We ran DFT (PBEsol) on Au₂Pt₂La (space group Immm) and found that its mean distance from Pt to its 9 nearest neighbours is 2.894 Å.